Simulation summary

A zirconium dopant on a hafnium site adjacent to a calcium dopant on a hafnium site in baddeleyite-type HfO2 (charge -1, spin 1/2, about C1 symmetry, nucleus: Zr with 7 O at 1.95 to 2.30 Å, part of the defect, 3.83 Å from the atom with the most spin) was studied in PBEsol on HSE06 geometries (remark: this charge is never the stable one; the isotropic part lacks core polarization), where its axial ⁹¹Zr hyperfine coupling b (A∥ = a + 2b) equals -0.07 MHz.
Within hybrid DFT (HSE06), N on O's site in amorphous In-Ga oxide (In:Ga = 1:5) (remark: a learned potential made the glass; not checked against measurements, and a related check on crystals missed; a single hole may be bound too weakly) is found to have a standard deviation over sites of the transition level (+1/0) of 0.43 eV, a standard deviation over sites of the transition level (0/-1) of 0.43 eV, a standard deviation over sites of the transition level above valence band (+1/0) of 0.39 eV and a standard deviation over sites of the transition level above valence band (0/-1) of 0.41 eV.
Within r2SCAN ΔSCF on r2SCAN+rVV10 geometries, a surface Ta atom (bonded to 5 N, and to C of the adsorbate; 0.5 Å below the adsorbate-free surface's top heavy atom; one of 2 alike) beside intact adsorbed C2H4 on bare cubic TaN(100), distorted (coverage 0.65 per nm²) (remark: its lab check passed, but had no case like this; the thin slab distorts; the surface is metastable, as it has a lower form; the slab is probably too thin, so it may be 0.4 eV off; its calibration, in a metal, may not carry over) is found to have a core-level Ta 4f7/2 binding energy (from the Fermi level, calibrated to one measured line) of 23.66 eV.
Within r2SCAN+rVV10, the band of the symmetric N-H stretch of hydrogen-bonded NH2 bonded to Al (2 modes per cell) at the reacting site after the step N-H* + N-Hf(NH2)3* → (N)2Hf(NH2)2* + NH3 (earlier: HfCl4 binds at N-H and loses Cl as HCl, then NH3 replaces the grafted group's Cl with NH2, releasing HCl (three times)) on AlN(10-10) slab with a single H adsorbed on every top-layer N and a single NH2 on every top-layer Al (0.9 nm² surface cell) (remark: the product may have lower forms) is found to have a harmonic wavenumber (intensity-weighted mean) of 3442 cm-1 and a harmonic wavenumber with D in place of H of 2493 cm-1.
A beryllium dopant on a zinc site in ordered inverse spinel SnZn2O4 in P4_122 (lattice site of multiplicity 4 and Wyckoff letter a, bonded to 6 O, bond lengths averaging 2.13 Å) was studied in hybrid DFT (HSE06), where its lowest stable charge equals 0.00 e.
B_i at the 90° C-core Shockley partial in the basal plane of SiC in P6_3mc (4H polytype, Burgers vector 1/3⟨1-100⟩, line along ⟨11-20⟩, glide plane (0001), core structure: glide set, with the double-period reconstruction, one defect per 12.3 Å of line) was studied in DFT (r2SCAN) (remark: this method missed its lab check in Si; the core shifts or is rebuilt, so it depends on the defects' spacing), where its binding energy to the dislocation (positive if they attract, Fermi level 0.48 eV above the valence band) equals 4.03 eV and its binding energy to the dislocation (positive if they attract, Fermi level 2.4 eV above the valence band) equals 7.16 eV.
The band of the scissor of SiH2 bonded to two O (one mode per cell) at the reacting site after the step O-SiH2(NHtBu)* + H2O → O-SiH2(OH)* + tBuNH2 (earlier: SiH2(NHtBu)2 binds at O-H and loses NHtBu as tBuNH2) on OH-terminated amorphous InGaZnO4 (6.9 OH nm⁻²) (1.2 nm² surface cell) was studied in r2SCAN+rVV10 (remark: such values missed their lab check in r2SCAN+rVV10; one small patch, and a learned potential made the glass; the product may have lower forms), where its harmonic wavenumber equals 971 cm-1 and its harmonic wavenumber with D in place of H equals 713 cm-1.
RhSi in P2_13 (B20 structure, [100] uniaxial tensile loading, lateral stresses relaxed to zero) was studied in DFT (r2SCAN) (remark: this method missed its lab check), where its ideal tensile strength (first peak of the true stress) equals 7.69 GPa and its ratio of the ideal strength to the Young's modulus equals 0.033.
Within HSE06 on r2SCAN geometries, an O atom (bonded to 1 In, 1 Ga and 1 Zn; 3.40 Å from the defect) at an O vacancy (charge 0; the missing O was bonded to 1 In and 2 Ga; nearest metals Ga at 1.4 Å, Ga at 1.5 Å, In at 3.3 Å, In at 3.4 Å and Ga at 3.5 Å) in amorphous phase of In-Ga-Zn-O with 1:2:1 cation stoichiometry (remark: such values missed their lab check; a learned potential made the glass; includes a lasting rearrangement of the glass) is found to have a quadrupole coupling C_Q of ¹⁷O of 3.77 MHz.
Within r2SCAN molecular dynamics, the recoil ejection of NH3 from the surface of β-Si3N4(0001):NH2,NH (6.0 and 6.0 nm⁻²) with 1.3 nm⁻² HF then added (single trajectory, 0.4487 eV kick to the whole NH3 along the outward normal, not covalently bound, N 0.64 Å below the topmost atom, 1.50 nm² surface cell at 0 K) (remark: may be off, as the trajectory didn't conserve energy well) is found to have a kinetic energy of the NH3 along the normal (at 23.8 fs) of 0.39 eV, a kinetic energy of the NH3 along the normal (at 49.3 fs) of 0.29 eV and a kinetic energy of the NH3 along the normal (at 79.3 fs) of 0.21 eV.
the reactant complex of the gas-phase protolysis Al(CH3CH(CH3)O)(CH3)2 + CH3CH2OH → Al(CH3CH(CH3)O)(CH3CH2O)(CH3) + CH4 (2S+1 = 1) was studied in PBE0-D3(BJ)//ωB97X-D3(BJ) (remark: not checked against measurements), where its enthalpy at 298 K relative to the separated reactants equals -85.2 kJ/mol.
the fourth transition state in the aqueous cleavage of the Si-O bond of Si(NH2)2(OH)-OSiH3 (a cluster model of silicon oxynitride) by two HF (3 further explicit waters, etchant at 1 mol/L, its parts already together, associative path; at this point: H transfer) was studied in B3LYP-D4/C-PCM, where its Si-O distance (bond to the leaving group) equals 1.848 Å and its magnitude of the imaginary frequency equals 91 cm-1.